First-principles data

[HSE03] Co3Ni (space group R-3m), (11-20) surface, 4.9 Å film: calculated energy band gap = 0.00 eV
[HSE06] Y2PTe (space group P63/mmc), (11-20) facet, 4.1 Å film (remark: doubtful: it includes the strain energy of another functional's geometry): surface energy = 0.92 J/m²
[PBEsol] PtCo4Ti (space group F-43m), substitutional Ir impurity at the Co site, 1 in 16: electronic DOS in a window of about ±0.4 eV centered on the Fermi energy = 1.300 states/eV per atom, DOS spin polarization near E_F = -56.76 %, cell spin magnetic moment = 21.2 Bohr magnetons, maximum spin magnetic moment on a single atom = 1.517 Bohr magnetons
[MACE-MPA-0 (machine-learned potential)] NiCoTi2Si2 (space group Pmc21), (010) facet, 13.8 Å film: surface energy = 2.57 J/m²